formula	system	functional	remark	log10 of the net turnover frequency in s⁻¹ at 150 °C, neglecting competing reactions	log10 of the net turnover frequency in s⁻¹ at 250 °C, neglecting competing reactions	log10 of the net turnover frequency in s⁻¹ at 350 °C, neglecting competing reactions
pristine amorphous HfO2	reaction [C4H9S]* + Ru(tmm)(CO)3 → [C4H9S]Ru(tmm)(CO)2* + CO (Ru(tmm)(CO)3 = tricarbonyl(trimethylenemethane)ruthenium) at a full inhibitor layer of butanethiol (bound by BuSH → C4H9S* + H*; 0.8 per nm²), 1.19 nm² cell, gas at 10 Pa	transition-state theory on HSE06-D3(BJ)//r2SCAN+rVV10	not checked against measurements; an unconfirmed saddle; one patch of a glass that a learned potential made; with estimated vibrations	-8.7	-6.0	-5.0